Simulation summary

1. Al2 Cu1 (space group I4/mcm), Ir at the Al position (Ir_{Al}): RPBE (remark: not checked against measurements) E_f − E_f,min for Ir sites, Cu-rich limit bounded by zero native defect formation energy 0.85 eV, E_f − E_f,min for Ir sites, Al-rich limit bounded by zero native defect formation energy 1.98 eV, ΔE_f relative to the most stable Ir site (midpoint chemical potentials) 1.42 eV